Calculated properties

crystal; system; method; remark; core-level C 1s binding-energy shift (relative to C bonded to 3 H and C in gaseous MeCHO) [eV]
OH-terminated amorphous HfO2 (6.7 OH nm⁻²); C atom (bonded to 3 H and C) of intact adsorbed MeCHO, coverage 0.84 × 10¹⁴ cm⁻²; HSE06 ΔSCF on r²SCAN+rVV10 geometries; "not checked against measurements; one small patch, and a learned potential made the glass; a bond of the surface opens"; -1.89